First-principles data

## O6 Pb1 Sr1 Ti1 Zr1 (space group I-4)
DFT (PBEsol) results
remark: doubtful: it includes the strain energy of another functional's geometry
energy of mixing from Sr2ZrTiO6 and Pb2ZrTiO6 in the I4/m structure: -1.191 meV/atom